DFT results

antimony-doped SiGe (F-43m) with a dopant concentration of 2.2×10²⁰ atoms/cm³ (0.926% of the germanium replaced) (ordered alloy, periodic dopants in charge state q = 0, undoped lattice parameters from r2SCAN, w/o SOC) was studied in TASK on r²SCAN geometries (remark: the same calculation in HSE06 missed its lab check), where its computed bandgap shift of the undoped host with the same number of added electrons and a uniform compensating background equals -0.008 eV, its conductivity effective mass of the undoped host with an equal electron concentration in jellium equals 0.306 m_0 and its bare plasma frequency ωp of the dopant-free host with equally many electrons in jellium equals 0.989 eV. An O atom (bonded to 3 In and 1 Ga; 2.99 Å from the defect) at an O vacancy (charge +2; the missing O was bonded to 3 In and 1 Ga; nearest metals In at 2.2 Å, Ga at 2.3 Å, In at 2.3 Å, In at 2.8 Å and Ga at 3.1 Å) in amorphous indium-gallium oxide (3:1 In:Ga) was studied in HSE06 on r²SCAN geometries (remark: such values missed their lab check; a learned potential made the glass), where its nuclear quadrupole coupling constant C_Q of ¹⁷O equals 2.93 MHz. SiH4 on the bare RuO2(110) surface (undissociated, 0.85 molecules/nm²) was studied in r²SCAN+rVV10 (remark: the slab's magnetism is unchecked; the slab's magnetism is probably much exaggerated; at best metastable, as a reacted form is lower in r2SCAN+rVV10), where its deformation energy of the surface equals 0.44 eV, its deformation energy of the adsorbate equals 1.74 eV, its interaction energy of the deformed adsorbate and surface equals -3.20 eV, its non-local van der Waals contribution to the adsorption energy equals -0.30 eV, its adsorption ΔZPE equals 0.12 eV and its highest harmonic ν̃ of the adsorbate equals 2281 cm⁻¹. The reaction O-AlMeCl* + H2O → O-AlCl(OH)* + CH4 (co-reactant's ligand exchange; following O-H* + AlMe2Cl → O-AlMeCl* + CH4; the grafted Al is bonded to one O and one OH of the surface) on amorphous InGaZnO4 with 6.9×10¹⁴ OH/cm² (1.16 nm² surface cell) was studied in RPBE//r²SCAN+rVV10 (remark: not checked against measurements; one patch of a glass that a learned potential made; other bonds change too), where its overall reaction energy, from separated reactants to separated products equals -1.27 eV, its reaction energy from separated reactants to adsorbed products, before desorption equals -1.13 eV and its E_des (product) equals -0.14 eV. Mo vacancy in Mo5Si3 in I4/mcm (site of multiplicity 16 and symmetry m..) was studied in RPBE + dilute-defect thermodynamics with r²SCAN vibrations (remark: the same calculation in r2SCAN missed its lab check on diffusion in compounds), where its log10 of the equilibrium defect concentration per lattice site at 400 °C in the stoichiometric crystal equals -12.8, its base-10 logarithm of the equilibrium number of defects per lattice site at 400 °C in off-stoichiometric material with 0.2 at.% excess molybdenum equals -14.8 and its base-10 logarithm of the equilibrium number of defects per lattice site at 400 °C in off-stoichiometric material with 0.2 at.% excess silicon equals -10.4. Within HSE06 hybrid DFT, a B-for-C substitution in β-SiC (3C polytype, charge +1, spin 1, about C3v symmetry, nucleus: Si with 3 C at 1.86 to 1.88 Å and 1 B at 2.02 Å, 2.02 Å from the atom with the most spin, mean of 3 alike) (remark: the ground state is unsure; the isotropic part lacks core polarization) is found to have an A_iso(²⁹Si) of 4.46 MHz and an anisotropic HF interaction constant b for ²⁹Si (defined by A∥ = a + 2b) of -10.1 MHz. A Sb-for-As substitution in GaAs (with 1 × 10²⁰ cm⁻³ of charge-neutral defects) was studied in HSE06 (partly with r²SCAN force constants) + T-matrix and Boltzmann transport (remark: the same calculation in r2SCAN missed its lab check), where its drop in κ_lat at T = 300 K equals 19 % and its increase in thermal resistivity at 300 K equals 4.9 m K/kW. Within r²SCAN with semicore states, an O atom (bonded to 1 Ga and 2 Zn at 1.81 to 1.99 Å) in amorphous gallium-zinc oxide (1:5 Ga:Zn) (undefected host, quenched structure no. 2) (remark: such values missed their lab check; a learned potential made the glass) is found to have a nuclear quadrupole coupling constant C_Q of ¹⁷O of 3.45 MHz. Within r2SCAN meta-GGA, a-SiOₓ, x = 1.5, with a single Na interstitial (Fermi energy at midgap) (remark: not checked against measurements; the glass is a bond-switching model) is found to have a minimum-energy charge state q of 1 e. Cu on the Si site at the Σ11 (113)[1-10] symmetric tilt grain boundary in fluorite NiSi2 (1 solute atom per 0.72 nm²) was studied in r2SCAN meta-GGA (remark: not checked against measurements), where its change in Griffith work of interfacial separation per solute atom (Rice-Wang, negative if embrittling), solute kept at the site where cleavage finds it equals 1.22 eV, its areal change in separation energy caused by the solute, with no solute rearrangement to other sites on the fracture surface equals 0.27 J/m2 and its surface binding energy of the solute with respect to a substitutional site in bulk NiSi2, solute left in place on cleavage, negative for binding equals 1.54 eV. Within ωB97M-V//ωB97X-D3(BJ), the gas-phase DI process e⁻ + Ni(C2H4)(CO)3 → 2e⁻ + Ni(CO)3⁺ + C2H4 (remark: not checked against measurements; far from the other functionals; the double hybrid and the other functionals disagree) is found to have a thermodynamic threshold (T = 0 K) of 8.20 eV. Within DD-PBE0 on HSE06 geometries, interstitial H adjacent to interstitial F in GaN (charge +1, spin 1/2, about C1 symmetry, nucleus: Ga with 4 N at 1.93 to 1.96 Å, 4.32 Å from the atom with the most spin) (remark: a lower, rearranged state exists; the isotropic part lacks core polarization) is found to have a Fermi contact term for ⁶⁹Ga of 17.6 MHz and a b(⁶⁹Ga) (axial hf term, A∥ = a + 2b) of 4.99 MHz. Within HSE06-D3//r²SCAN+rVV10, Si2Cl6 adsorption on chlorinated monoclinic HfO2(-111) bearing 2.3 μ1-Cl and 6.9 μ2-Cl per nm² (undissociated, 0.76 molecules/nm²) (remark: not checked against measurements) is found to have an adsorption energy E_ads (negative = exothermic) of -0.67 eV. HfO2 in the polar orthorhombic Pca2_1 structure with Sc replacing 6.25% of the cations and O vacancies on 1.56% (compensating) and 1.56% (uncompensated) of the O sites (stress-free, one Hf30Sc2O62 SQS, most favourable unconstrained ferroelectric reversal path identified in a cell of 32 f.u.) was studied in r²SCAN+rVV10 (remark: not checked against measurements; a path that begins at a vacancy wasn't tried), where its energy barrier to polarisation reversal, ΔEb equals 52.0 meV per formula unit. The reaction [C2F3O2]* + HfCl4 → Cl* + [C2F3O2]HfCl3 at a full inhibitor layer of CF3COOH (bound by CF3COOH + OH* → C2O2F3* + H2O; 3.4 per nm²), less one molecule per cell, on amorphous SiO2 with 4.1 OH per nm² (1.45 nm² cell, gas at 10 Pa) was studied in transition-state theory on rev-vdW-DF2//r²SCAN+rVV10 (remark: not checked against measurements; one patch of a glass that a learned potential made; the slab has a lower form; with estimated vibrations), where its log10[k(250 °C)/s⁻¹] for the adsorbed precursor state reacting equals 1.7. The reaction N-H* + MoCl5 → N-MoCl4* + HCl at a full inhibitor layer of HCOOH (bound by HCOOH + NH2* → CHO2* + NH3; 4.3 per nm²), less one molecule per cell, on amorphous Si3N4 with surface densities of 4.3 NH2 and 4.3 NH per nm² (surface cell area 1.16 nm², p = 10 Pa) was studied in transition-state theory on optB88-vdW//r²SCAN+rVV10 (remark: not checked against measurements; its edge-sharing tetrahedra may be unusually reactive; one patch of a glass that a learned potential made; the slab has a lower form; with estimated vibrations), where its Arrhenius activation energy referenced to the adsorbed state at 400 °C equals 1.29 eV, its log10[k(400 °C)/s⁻¹] for the adsorbed precursor state reacting equals 3.5, its log10(k_rev/s⁻¹) at 400 °C equals 4.5 and its log10 of the reaction probability per impingement at T = 400 °C equals -4.1. Within transition-state theory on r²SCAN+rVV10, the reaction SbH3(g) → SbH2* + H* (dissociative adsorption) at the two atoms of one dimer (bare Si and bare Si) on otherwise H-passivated Si(001)-2×1 surface (2.36 nm² surface cell) (remark: this method missed its lab check on barriers) is found to have a log10 of the rate constant in s⁻¹ from the adsorbed state at 1000 °C of 11.5. Within r²SCAN+rVV10//rev-vdW-DF2, BHOCH(CH2N(CH3)2)(CH3) adsorbed on Ni(111) (remark: the same calculation in rev-vdW-DF2 missed its lab check) is found to have a ΔEf (references: BH3(g), H2O(g), CH4(g), NH3(g), H2(g)) of 1.38 eV. Within CCSD(T)//ωB97X-D3(BJ), the gas-phase dissociation MoO2(OMe) → MoO(OMe) + O (remark: not checked against measurements; some of this molecule's thresholds have a large triples correction) is found to have a D_0 of 6.40 eV. CH3CO* → CH2CO* + H* on Ir(211) was studied in harmonic transition-state theory on RPBE//rev-vdW-DF2, where its log10 of the forward rate coefficient in s⁻¹ at 200 °C equals 2.2, its log10 of the forward rate coefficient in s⁻¹ at 300 °C equals 4.0, its log10 of the forward rate coefficient in s⁻¹ at 400 °C equals 5.3 and its 300 °C reverse rate constant per site at unit coverages, log10(k/s⁻¹) equals 3.8. A Sb-for-Al substitution in AlN (charge state -2) was studied in DFT (PBEsol) (remark: from a small supercell, whose images affect the defect strongly), where its on-site IFC of Sb (softest axis) equals 13.4 eV/Å², its middle eigenvalue of the on-site force-constant matrix of Sb equals 14.2 eV/Å² and its on-site spring constant k_max of antimony in the direction of greatest stiffness equals 14.5 eV/Å². Within RPBE//rev-vdW-DF2, the splitting of adsorbed TaCl5 into adsorbed TaCl4 and one chlorine adatom on the nitrogen-terminated (10-11) plane of epsilon-phase TaN (remark: it probably has a faster way to split; the top lies below the separated reactants or products) is found to have a forward barrier Ea,fwd, referenced to the adsorbed reactant of -0.07 eV and an apparent activation energy relative to the gas-phase reactant of -2.28 eV. YRh5 in P6/mmm (r2SCAN structure) was studied in r²SCAN + SOC + Boltzmann transport with a constant mean free path (remark: not checked against measurements), where its three-axis-averaged transverse orbital Δρ/ρ(0) at Bℓ = 100 T nm (ℓ the mean free path) equals 2.9 %, its three-axis-averaged transverse orbital Δρ/ρ(0) at Bℓ = 1000 T nm (ℓ the mean free path) equals 58 %, its orbital Δρ/ρ (B ∥ I, three-axis average, Bℓ = 100 T nm) equals 1.2 % and its orbital Δρ/ρ (B ∥ I, three-axis average, Bℓ = 1000 T nm) equals 20 %. thermal (plasma-free) ALD of Mo on Mo(110), MoO2F2 + (CH3)2NNH2 chemistry (doses: 10 Pa for 2 s then 100 Pa for 10 s, with 5 s purges) was studied in a mean-field microkinetic model on r²SCAN+rVV10//rev-vdW-DF2 (worse than guessing on published processes) (remark: this model missed its lab check; saturation is unsure, as dense layers rebuild the surface; no growth of Mo; that may be false, as this functional puts deposition too far uphill; not yet steady), where its net per-cycle Mo growth at 200 °C equals 0.00 atoms/nm².